At the r2SCAN + a Boltzmann size-effect model level, fluorite-type CoSi2 (Fm-3m) ((111) top surface, current in that plane and perpendicular to [10-1], single crystal with fully diffuse surfaces) (remark: not checked against measurements; its bulk resistivity comes from a calculation that missed its lab check) shows a square-wire resistivity at 295 K and 5 nm linewidth of 27.3 μΩ·cm, a square-wire resistivity at 295 K and 10 nm linewidth of 17.8 μΩ·cm and a square-wire resistivity at 295 K and 20 nm linewidth of 13.1 μΩ·cm.
According to r2SCAN + a Boltzmann size-effect model, MnP-type rhodium monosilicide (single-crystalline, (110) top surface, I ∥ [1-10], specularity parameter p = 0 at all surfaces) (remark: not checked against measurements; its bulk resistivity comes from a calculation that missed its lab check) has a square-wire resistivity at 295 K and 5 nm linewidth of 447 μΩ·cm, a square-wire resistivity at 295 K and 10 nm linewidth of 314 μΩ·cm and a square-wire resistivity at 295 K and 20 nm linewidth of 250 μΩ·cm.
According to r2SCAN + a Boltzmann size-effect model, L10 PtZn (J ⟂ [100] within the (001) surface plane, single crystal, Fuchs-Sondheimer-type diffuse surfaces with p = 0) (remark: not checked against measurements; its bulk resistivity comes from a calculation that missed its lab check) has a square-wire resistivity at 295 K and 5 nm linewidth of 35.5 μΩ·cm, a square-wire resistivity at 295 K and 10 nm linewidth of 20.0 μΩ·cm and a square-wire resistivity at 295 K and 20 nm linewidth of 11.9 μΩ·cm.
According to r2SCAN + a Boltzmann size-effect model, L12 TiIr3 (Pm-3m, no. 221) (J ⟂ [10-1] within the (111) surface plane, single crystal, Fuchs-Sondheimer-type diffuse surfaces with p = 0) (remark: not checked against measurements; its bulk resistivity comes from a calculation that missed its lab check) has a square-wire resistivity at 295 K and 5 nm linewidth of 28.5 μΩ·cm, a square-wire resistivity at 295 K and 10 nm linewidth of 20.5 μΩ·cm and a square-wire resistivity at 295 K and 20 nm linewidth of 16.4 μΩ·cm.
According to r2SCAN + a Boltzmann size-effect model, Pt5AgSi (P4/mmm) ((110) top surface, current along [1-10], single crystal with fully diffuse surfaces) (remark: not checked against measurements; its bulk resistivity comes from a calculation that missed its lab check) has a square-wire resistivity at 295 K and 5 nm linewidth of 26.0 μΩ·cm, a square-wire resistivity at 295 K and 10 nm linewidth of 19.3 μΩ·cm and a square-wire resistivity at 295 K and 20 nm linewidth of 15.8 μΩ·cm.
According to r2SCAN + a Boltzmann size-effect model, Os (P63/mmc) ((11-20) top surface, current in that plane and perpendicular to [0001], single crystal with fully diffuse surfaces) (remark: not checked against measurements) has a square-wire resistivity at 295 K and 5 nm linewidth of 20.7 μΩ·cm, a square-wire resistivity at 295 K and 10 nm linewidth of 14.3 μΩ·cm and a square-wire resistivity at 295 K and 20 nm linewidth of 11.2 μΩ·cm.
According to r2SCAN + a Boltzmann size-effect model, LiBi (P4/mmm, no. 123) (J ⟂ [001] within the (110) surface plane, single crystal, Fuchs-Sondheimer-type diffuse surfaces with p = 0) (remark: not checked against measurements; its bulk resistivity comes from a calculation that missed its lab check) has a square-wire resistivity at 295 K and 5 nm linewidth of 29.2 μΩ·cm, a square-wire resistivity at 295 K and 10 nm linewidth of 18.8 μΩ·cm and a square-wire resistivity at 295 K and 20 nm linewidth of 13.8 μΩ·cm.
According to r2SCAN + a Boltzmann size-effect model, B19 MoIr (Pmma, no. 51) (single-crystalline, (100) top surface, I ∥ [010], specularity parameter p = 0 at all surfaces) (remark: not checked against measurements; its bulk resistivity comes from a calculation that missed its lab check; the phonons aren't converged) has a square-wire resistivity at 295 K and 5 nm linewidth of 21.2 μΩ·cm, a square-wire resistivity at 295 K and 10 nm linewidth of 16.7 μΩ·cm and a square-wire resistivity at 295 K and 20 nm linewidth of 14.1 μΩ·cm.
According to r2SCAN + a Boltzmann size-effect model, D022 Al3Hf (D0_22 structure, (100) single crystal, in-plane transport perpendicular to [010], fully diffuse surface scattering (p = 0)) (remark: not checked against measurements; its bulk resistivity comes from a calculation that missed its lab check) has a square-wire resistivity at 295 K and 5 nm linewidth of 36.5 μΩ·cm, a square-wire resistivity at 295 K and 10 nm linewidth of 23.8 μΩ·cm and a square-wire resistivity at 295 K and 20 nm linewidth of 17.0 μΩ·cm.
At the r2SCAN + a Boltzmann size-effect model level, Li2RhGa (F-43m) ((111) top surface, current in that plane and perpendicular to [10-1], single crystal with fully diffuse surfaces) (remark: not checked against measurements; its bulk resistivity comes from a calculation that missed its lab check) shows a square-wire resistivity at 295 K and 5 nm linewidth of 25.9 μΩ·cm, a square-wire resistivity at 295 K and 10 nm linewidth of 16.8 μΩ·cm and a square-wire resistivity at 295 K and 20 nm linewidth of 12.2 μΩ·cm.
According to r2SCAN + a Boltzmann size-effect model, CrB-type yttrium monosilicide (J ⟂ [001] within the (110) surface plane, single crystal, Fuchs-Sondheimer-type diffuse surfaces with p = 0) (remark: not checked against measurements; its bulk resistivity comes from a calculation that missed its lab check) has a square-wire resistivity at 295 K and 5 nm linewidth of 136 μΩ·cm, a square-wire resistivity at 295 K and 10 nm linewidth of 87.8 μΩ·cm and a square-wire resistivity at 295 K and 20 nm linewidth of 64.0 μΩ·cm.
At the r2SCAN + a Boltzmann size-effect model level, ZrIr (Cmcm, no. 63) (single-crystalline, (111) top surface, I ∥ [10-1], specularity parameter p = 0 at all surfaces) (remark: not checked against measurements; its bulk resistivity comes from a calculation that missed its lab check) shows a square-wire resistivity at 295 K and 5 nm linewidth of 42.9 μΩ·cm, a square-wire resistivity at 295 K and 10 nm linewidth of 27.5 μΩ·cm and a square-wire resistivity at 295 K and 20 nm linewidth of 19.6 μΩ·cm.